Calculated properties

formula & system & functional & remark & result \\
\hline
gallium nitride (GaN) & As$_\text{N}$–Mn$_\text{Ga}$, charge +1, spin 3/2, about Cs symmetry, nucleus: Ga with 4 N at 1.93 to 1.95 Å, 3.29 Å from the atom with the most spin, mean of 2 alike & r2SCAN on HSE06 geometries & - & N↑ − N↓ in the atom's Voronoi cell 0.012 electrons \\
a-InGaZnO (In:Ga:Zn = 10:1:1) & O atom (bonded to 3 In and 1 Ga; 3.94 Å from the defect) at interstitial H (charge +1; as a hydroxyl; nearest metals Zn at 2.5 Å, In at 2.8 Å, In at 2.9 Å, In at 2.9 Å and In at 3.0 Å) & DFT-r2SCAN & such values missed their lab check; a learned potential made the glass; the sign means little, as η is near 1 & C_Q (e²qQ/h) of ¹⁷O -2.23 MHz; EFG asymmetry parameter η 0.90 \\
silicon (Si) & Au$_\text{Si}$–Ge$_\text{Si}$, charge 0, spin 3/2, about C3v symmetry, nucleus: Ge with 3 Si at 2.38 Å and 1 Au at 2.52 Å, part of the defect, 2.52 Å from the atom with the most spin & r2SCAN on HSE06 geometries & the ground state is unsure; the isotropic part lacks core polarization & ⁷³Ge isotropic HF parameter a -14.6 MHz; b(⁷³Ge) (hyperfine tensor with A∥ = a + 2b) -4.87 MHz \\
bare MgO(100) & ordered monolayer of the carboxylic acid C7H6O2 (R-COOH → RCOO* + H*, R = phenyl, H* on a surface anion), 3.25 molecules per nm², 2 per cell & r2SCAN+rVV10 on rev-vdW-DF2 geometries & this kind of calculation missed its lab check; such changes were mostly too negative & work function change upon coating (vacuum level shift, no band bending) 0.52 eV \\